Simulation summary

When an O atom (bonded to 4 In at 2.13 to 2.27 Å) in non-crystalline In2O3 (defect-free, melt-quenched sample 7) is calculated with HSE06 on r2SCAN geometries (remark: such values missed their lab check; a learned potential made the glass), the nuclear quadrupole coupling constant C_Q of ¹⁷O is 1.82 MHz.
We ran LAK on r2SCAN geometries on an O atom (bonded to 4 In; 3.67 Å from the defect) at interstitial H (charge +1; as a hydroxyl; nearest metals Ga at 2.3 Å, Zn at 2.5 Å, Ga at 2.7 Å, In at 2.7 Å and Ga at 3.0 Å) in amorphous In-Ga-Zn oxide (In:Ga:Zn = 3:2:1) (remark: such values missed their lab check; a learned potential made the glass) and found that its nuclear quadrupole coupling constant C_Q of ¹⁷O is 3.80 MHz.
When an O atom (bonded to 1 In and 2 Ga; 3.01 Å from the defect) at interstitial H (charge +1; as a hydroxyl; nearest metals Ga at 2.4 Å, In at 2.6 Å, In at 2.7 Å, In at 3.0 Å and Ga at 3.1 Å) in amorphous In-Ga oxide (In:Ga = 1:2) is calculated with r2SCAN meta-GGA (remark: such values missed their lab check; a learned potential made the glass), the nuclear quadrupole coupling constant C_Q of ¹⁷O is 4.63 MHz and the EFG asymmetry parameter η is 0.64.
When an O atom (bonded to 1 Ga and 2 Zn; 2.44 Å from the defect) at an O vacancy holding one H (charge -1; as H on metal; the missing O was bonded to 3 Ga and 1 Zn; nearest metals Ga at 1.5 Å, Ga at 1.8 Å, Zn at 2.2 Å, Ga at 2.4 Å and Zn at 3.4 Å) in amorphous indium gallium zinc oxide with an atomic ratio of In:Ga:Zn = 1:4:1 is calculated with HSE06 on r2SCAN geometries (remark: such values missed their lab check; a learned potential made the glass; it may ionize in a larger cell; metals trap two of the electrons, and in HSE06 such forms are almost never as stable as charge +1), the nuclear quadrupole coupling constant C_Q of ¹⁷O is 5.52 MHz.
We ran HSE06 on r2SCAN geometries on an O atom (bonded to 2 Ga and 1 Zn; 2.90 Å from the defect) at interstitial H (charge -1; as H on metal; nearest metals Zn at 1.6 Å, Zn at 1.8 Å, Ga at 2.8 Å, Zn at 2.9 Å and Zn at 2.9 Å) in amorphous Ga-Zn oxide (Ga:Zn = 1:1) (remark: such values missed their lab check; a learned potential made the glass; usually not the lowest form at this charge) and found that its nuclear quadrupole coupling constant C_Q of ¹⁷O is 4.84 MHz.
We ran r2SCAN meta-GGA on an O atom (bonded to 2 In and 2 Zn at 1.94 to 2.32 Å) in amorphous indium gallium zinc oxide with an atomic ratio of In:Ga:Zn = 3:1:1 (defect-free, melt-quenched sample 5) (remark: such values missed their lab check; a learned potential made the glass) and found that its nuclear quadrupole coupling constant C_Q of ¹⁷O is -1.79 MHz and its EFG asymmetry parameter η is 0.52.
When an O atom (bonded to 3 Ga at 1.87 to 1.94 Å) in Ga-Zn-O in the amorphous phase (Ga:Zn at. ratio 2:1) (defect-free, melt-quenched sample 6) is calculated with HSE06 on r2SCAN geometries (remark: such values missed their lab check; a learned potential made the glass), the nuclear quadrupole coupling constant C_Q of ¹⁷O is 6.40 MHz.
When an O atom (bonded to 3 In and 1 Ga; to 2 In and 1 Ga without the defect; 3.21 Å from the defect) at an O vacancy (charge 0; the missing O was bonded to 2 In, 1 Ga and 1 Zn; nearest metals Zn at 1.5 Å, Ga at 1.6 Å, In at 2.7 Å, In at 2.7 Å and Zn at 3.2 Å) in amorphous indium gallium zinc oxide with an atomic ratio of In:Ga:Zn = 2:1:2 is calculated with r2SCAN meta-GGA (remark: such values missed their lab check; a learned potential made the glass), the nuclear quadrupole coupling constant C_Q of ¹⁷O is 3.13 MHz and the EFG asymmetry parameter η is 0.39.
We ran LAK on r2SCAN geometries on an O atom (bonded to 2 Ga and 1 Zn; 2.80 Å from the defect) (the lower in coupling of 2 such) at interstitial H (charge -1; as H on metal; nearest metals Zn at 1.6 Å, Ga at 1.8 Å, Ga at 2.7 Å, Ga at 2.8 Å and Ga at 2.8 Å) in Ga-Zn-O in the amorphous phase (Ga:Zn at. ratio 5:1) (remark: such values missed their lab check; a learned potential made the glass; usually not the lowest form at this charge) and found that its nuclear quadrupole coupling constant C_Q of ¹⁷O is 4.33 MHz.
We ran LAK on r2SCAN geometries on an O atom (bonded to 1 In and 3 Zn; 3.09 Å from the defect) at an O vacancy (charge 0; the missing O was bonded to 2 In and 2 Zn; nearest metals Zn at 1.5 Å, Zn at 1.6 Å, In at 2.3 Å, In at 2.6 Å and Zn at 2.9 Å) in amorphous In-Zn oxide (In:Zn = 1:2) (remark: such values missed their lab check; a learned potential made the glass) and found that its nuclear quadrupole coupling constant C_Q of ¹⁷O is 1.59 MHz.
We ran r2SCAN meta-GGA on an O atom (bonded to 2 In and 2 Zn at 1.99 to 2.21 Å) in amorphous indium gallium zinc oxide with an atomic ratio of In:Ga:Zn = 5:1:6 (defect-free, melt-quenched sample 5) (remark: such values missed their lab check; a learned potential made the glass) and found that its nuclear quadrupole coupling constant C_Q of ¹⁷O is -1.82 MHz and its EFG asymmetry parameter η is 0.51.
When an O atom (bonded to 1 In, 1 Ga and 1 Zn; 3.77 Å from the defect) at an O vacancy with one H 2.5 Å away (charge -1; as H on metal; the missing O was bonded to 2 In, 1 Ga and 1 Zn; the metals nearest to the vacant site are In at 1.8 Å, In at 1.9 Å, Ga at 2.3 Å, Zn at 2.5 Å and Zn at 3.7 Å) in amorphous indium gallium zinc oxide with an atomic ratio of In:Ga:Zn = 1:3:2 is calculated with r2SCAN meta-GGA (remark: such values missed their lab check; a learned potential made the glass; metals trap two of the electrons, and in HSE06 such forms are almost never as stable as charge +1), the nuclear quadrupole coupling constant C_Q of ¹⁷O is 5.31 MHz and the EFG asymmetry parameter η is 0.31.
When an O atom (bonded to 3 Ga; 3.77 Å from the defect) at interstitial H (charge -1; as H on metal; nearest metals Ga at 1.6 Å, Ga at 2.3 Å, Ga at 3.0 Å, Ga at 3.1 Å and Ga at 3.2 Å) in amorphous Ga2O3 is calculated with LAK on r2SCAN geometries (remark: such values missed their lab check; a learned potential made the glass; usually not the lowest form at this charge), the nuclear quadrupole coupling constant C_Q of ¹⁷O is 5.29 MHz.
When an O atom (bonded to 3 Ga; 2.76 Å from the defect) at interstitial H (charge -1; as a hydroxyl; nearest metals Ga at 2.4 Å, Ga at 2.4 Å, In at 2.8 Å, Ga at 2.9 Å and Ga at 3.0 Å) in amorphous indium gallium zinc oxide with an atomic ratio of In:Ga:Zn = 1:2:1 is calculated with r2SCAN meta-GGA (remark: such values missed their lab check; a learned potential made the glass; it may ionize in a larger cell; metals trap two of the electrons, and in HSE06 such forms are almost never as stable as charge +1; includes a lasting rearrangement of the glass; the sign means little, as η is near 1), the nuclear quadrupole coupling constant C_Q of ¹⁷O is 5.45 MHz and the EFG asymmetry parameter η is 0.90.
We ran r2SCAN meta-GGA on an O atom (bonded to 4 In at 2.12 to 2.40 Å) in In-Zn-O in the amorphous phase (In:Zn at. ratio 5:1) (defect-free, melt-quenched sample 7) (remark: such values missed their lab check; a learned potential made the glass) and found that its nuclear quadrupole coupling constant C_Q of ¹⁷O is 2.66 MHz and its EFG asymmetry parameter η is 0.36.
We ran LAK on r2SCAN geometries on an O atom (bonded to 3 Ga; 2.36 Å from the defect) at an O vacancy (charge 0; the missing O was bonded to 4 Ga; nearest metals Ga at 1.5 Å, Ga at 2.0 Å, Ga at 2.3 Å, Ga at 2.4 Å and Ga at 3.3 Å) in In-Ga-O in the amorphous phase (In:Ga at. ratio 1:5) (remark: such values missed their lab check; a learned potential made the glass) and found that its nuclear quadrupole coupling constant C_Q of ¹⁷O is 5.78 MHz.
We ran HSE06 on r2SCAN geometries on an O atom (bonded to 3 In and 1 Ga; 3.84 Å from the defect) at interstitial H (charge -1; as H on metal; nearest metals In at 1.8 Å, Ga at 2.1 Å, In at 2.7 Å, In at 2.9 Å and In at 3.3 Å) in In-Ga-O in the amorphous phase (In:Ga at. ratio 3:1) (remark: such values missed their lab check; a learned potential made the glass; usually not the lowest form at this charge) and found that its nuclear quadrupole coupling constant C_Q of ¹⁷O is 4.63 MHz.
We ran HSE06 on r2SCAN geometries on an O atom (bonded to 1 In, 1 Ga and 1 Zn; 3.17 Å from the defect) at an O vacancy with one H 2.9 Å away (charge -1; as H on metal; the missing O was bonded to 3 In; the metals nearest to the vacant site are In at 1.9 Å, In at 1.9 Å, In at 2.0 Å, Zn at 2.9 Å and Ga at 3.5 Å) in melt-quenched amorphous InGaZnO4 (quench rate 3 K/ps) (remark: such values missed their lab check; a learned potential made the glass; metals trap two of the electrons, and in HSE06 such forms are almost never as stable as charge +1; includes a lasting rearrangement of the glass) and found that its nuclear quadrupole coupling constant C_Q of ¹⁷O is 4.24 MHz.
When an O atom (bonded to 3 Ga; 3.47 Å from the defect) at interstitial H (charge +1; as a hydroxyl; nearest metals Ga at 2.4 Å, Ga at 2.5 Å, In at 2.7 Å, Ga at 2.9 Å and Ga at 3.0 Å) in amorphous In-Ga-Zn oxide (In:Ga:Zn = 2:3:1) is calculated with r2SCAN meta-GGA (remark: such values missed their lab check; a learned potential made the glass), the nuclear quadrupole coupling constant C_Q of ¹⁷O is 3.97 MHz and the EFG asymmetry parameter η is 0.67.
We ran HSE06 on r2SCAN geometries on an O atom (bonded to 1 Ga and 3 Zn; 2.60 Å from the defect) at interstitial H (charge -1; as H on metal; nearest metals Zn at 1.6 Å, Zn at 1.7 Å, Zn at 2.0 Å, Zn at 2.7 Å and Zn at 3.4 Å) in amorphous Ga-Zn oxide (Ga:Zn = 1:2) (remark: such values missed their lab check; a learned potential made the glass; usually not the lowest form at this charge) and found that its nuclear quadrupole coupling constant C_Q of ¹⁷O is -4.05 MHz.
We ran r2SCAN meta-GGA on an O atom (bonded to 5 Zn at 1.99 to 2.34 Å) in Ga-Zn-O in the amorphous phase (Ga:Zn at. ratio 1:5) (defect-free, melt-quenched sample 5) (remark: such values missed their lab check; a learned potential made the glass) and found that its nuclear quadrupole coupling constant C_Q of ¹⁷O is -1.17 MHz and its EFG asymmetry parameter η is 0.36.
When an O atom (bonded to 3 In and 1 Ga; 3.47 Å from the defect) at interstitial H (charge -1; as H on metal; nearest metals In at 1.7 Å, Zn at 2.2 Å, Ga at 3.0 Å, In at 3.1 Å and In at 3.5 Å) in amorphous indium gallium zinc oxide with an atomic ratio of In:Ga:Zn = 10:1:1 is calculated with r2SCAN meta-GGA (remark: such values missed their lab check; a learned potential made the glass; usually not the lowest form at this charge; includes a lasting rearrangement of the glass), the nuclear quadrupole coupling constant C_Q of ¹⁷O is -1.93 MHz and the EFG asymmetry parameter η is 0.81.
When an O atom (bonded to 1 In and 3 Zn; 3.68 Å from the defect) at an O vacancy (charge 0; the missing O was bonded to 4 Zn; nearest metals Zn at 1.7 Å, Zn at 1.8 Å, Zn at 1.9 Å, Zn at 2.1 Å and Zn at 3.2 Å) in In-Zn-O in the amorphous phase (In:Zn at. ratio 1:5) is calculated with LAK on r2SCAN geometries (remark: such values missed their lab check; a learned potential made the glass; it may ionize in a larger cell), the nuclear quadrupole coupling constant C_Q of ¹⁷O is 3.15 MHz.
When an O atom (bonded to 1 In and 2 Ga; 2.64 Å from the defect) at an O vacancy with one H 2.6 Å away (charge -1; as H on metal; the missing O was bonded to 2 In and 1 Ga; the metals nearest to the vacant site are Ga at 1.6 Å, In at 1.9 Å, In at 2.0 Å, Ga at 3.6 Å and In at 3.7 Å) in In-Ga-O in the amorphous phase (In:Ga at. ratio 1:1) is calculated with LAK on r2SCAN geometries (remark: such values missed their lab check; a learned potential made the glass; metals trap two of the electrons, and in HSE06 such forms are almost never as stable as charge +1), the nuclear quadrupole coupling constant C_Q of ¹⁷O is 3.04 MHz.